First-principles data

Crystal	Case	Theory	Remark	Parent-crystal ΔE vs. bulk monoclinic (P21/c) [meV per cation]
a free-standing (110) film of 6 cation layers cut from tetragonal (P42/nmc) Hf0.5Zr0.5O2	indexed on a 3.6 × 3.6 × 5.2 Å cell, Hf and Zr in alternate planes, with 2 × (O added as a peroxide) on each face per 26 Å² cell	HSE06 on r2SCAN+rVV10 geometries	not checked against measurements	124.8